DFT results

amorphous SiO₂ film surface with an areal OH density of 4.1/nm², H2 adsorbed on a full inhibitor layer of pivalic acid (bound by tBuCOOH + OH* → C5H9O2* + H2O; 2.8 per nm²), 1.45 nm² surface unit cell | optB88-vdW//r²SCAN+rVV10 (remark: r2SCAN+rVV10 missed its lab check on layers' densities and losses; one patch of a glass that a learned potential made; the slab has a lower form) | adsorption energy of the intact molecule, negative when bound -0.18 eV
clean W(110) surface, methoxo(methyl)bis(methylcyclopentadienyl)hafnium adsorbed on a full inhibitor layer of bis(dimethylamino)dimethylsilane (bound by SiMe2(NMe2)2 → SiC4H12N* + C2H6N*; 1.3 per nm²), less one molecule per cell,, 1.48 nm² surface unit cell | rev-vdW-DF2//r²SCAN+rVV10 (remark: not checked against measurements) | adsorption energy of the intact molecule, negative when bound -1.49 eV
clean Mo(110) surface, dicarbonyl(methylcyclopentadienyl)(nitrosyl)molybdenum adsorbed on a full inhibitor layer of butanethiol (bound by BuSH → C4H9S* + ½ H2; 5.9 per nm²), less one molecule per cell,, 1.54 nm² surface unit cell | r²SCAN+rVV10 (remark: not checked against measurements; it binds more strongly between the inhibitors) | adsorption energy of the intact molecule, negative when bound -0.61 eV
amorphous HfO2 with 6.7 OH per nm², HfI4 adsorbed on a full inhibitor layer of ethanol (bound by EtOH + OH* → C2H5O* + H2O; 5.9 per nm²), 1.19 nm² cell | HSE06-D3(BJ)//r²SCAN+rVV10 (remark: not checked against measurements; one patch of a glass that a learned potential made) | adsorption energy of the intact molecule, negative when bound -1.08 eV
amorphous MoO3 with 4.1 OH per nm² (a model of molybdenum's native oxide), MoO2Br2 adsorbed, 1.46 nm² cell | r²SCAN+rVV10 (remark: not checked against measurements; one patch of a glass that a learned potential made) | adsorption energy of the intact molecule, negative when bound -0.96 eV
amorphous Al2O3 with 7.2 OH per nm², dicarbonyl(methylcyclopentadienyl)(nitrosyl)molybdenum adsorbed on a full inhibitor layer of acetylacetone (enol) (bound by Hacac + OH* → C5H7O2* + H2O; 3.6 per nm²), less one molecule per cell,, 1.11 nm² cell | r²SCAN+rVV10 (remark: not checked against measurements; one patch of a glass that a learned potential made; the slab has a lower form) | adsorption energy of the intact molecule, negative when bound -0.67 eV
amorphous Si3N4 with 4.3 NH2 and 4.3 NH per nm², carrying the product of Mo(C6H6)2 → Mo(C6H6)* + C6H6, H2 adsorbed, 1.16 nm² surface unit cell | rev-vdW-DF2//r²SCAN+rVV10 (remark: not checked against measurements; includes a rearrangement of the surface; one patch of a glass that a learned potential made; the adsorbed molecule has a nearly broken bond; the precursor's own reaction is doubtful; the slab has a lower form) | adsorption energy of the intact molecule, negative when bound -0.08 eV
clean Ru(0001) surface, bis(ethylcyclopentadienyl)ruthenium adsorbed on a full inhibitor layer of pyridine (bound by pyridine → pyridine*; 2.5 per nm²), 1.57 nm² surface unit cell | rev-vdW-DF2//r²SCAN+rVV10 (remark: not checked against measurements) | adsorption energy of the intact molecule, negative when bound -0.80 eV
bare TiN(100), WF6 adsorbed, 1.16 nm² cell | RPBE//r²SCAN+rVV10 (remark: not checked against measurements) | adsorption energy of the intact molecule, negative when bound -1.33 eV
amorphous Ta₂O₅ film surface with an areal OH density of 4.7/nm², bis(ethylcyclopentadienyl)ruthenium adsorbed, 1.27 nm² surface unit cell | r²SCAN+rVV10 (remark: not checked against measurements; one patch of a glass that a learned potential made; the slab has a lower form) | adsorption energy of the intact molecule, negative when bound -1.41 eV
bare NiSi(010) surface, indexed in Pnma with b as the shortest axis, HfCl4 adsorbed, 1.13 nm² surface unit cell | optB88-vdW//r²SCAN+rVV10 (remark: not checked against measurements; includes a rearrangement of the surface; the slab has a lower form) | adsorption energy of the intact molecule, negative when bound -1.62 eV
native oxide of tungsten, modeled as amorphous WO₃ with 4.1 OH per nm², MoO2Cl2 adsorbed on a full inhibitor layer of ethanol (bound by EtOH + OH* → C2H5O* + H2O; 3.4 per nm²), 1.46 nm² surface unit cell | ωB97M-V//r²SCAN+rVV10 (remark: not checked against measurements; one patch of a glass that a learned potential made) | adsorption energy of the intact molecule, negative when bound -0.80 eV
clean Cu(111) surface, dicarbonyl(methylcyclopentadienyl)(nitrosyl)molybdenum adsorbed, 0.88 nm² surface unit cell | RPBE//r²SCAN+rVV10 (remark: not checked against measurements) | adsorption energy of the intact molecule, negative when bound 1.19 eV
hydroxylated m-ZrO₂(1̄11) surface (4.5 bridging OH/nm²), H2O adsorbed on a full inhibitor layer of (dimethylamino)trimethylsilane (bound by SiMe3(NMe2) + H* → SiC3H9* + C2H7N; 3.0 per nm²), 1.33 nm² surface unit cell | rev-vdW-DF2//r²SCAN+rVV10 (remark: r2SCAN+rVV10 missed its lab check on layers' densities and losses) | adsorption energy of the intact molecule, negative when bound -0.69 eV
bare C54-TiSi2(001), tricarbonyl(trimethylenemethane)ruthenium adsorbed on a full inhibitor layer of (dimethylamino)trimethylsilane (bound by SiMe3(NMe2) → SiC3H9* + C2H6N*; 1.3 per nm²), 1.57 nm² cell | optB88-vdW//r²SCAN+rVV10 (remark: not checked against measurements; the slab has a lower form) | adsorption energy of the intact molecule, negative when bound -0.79 eV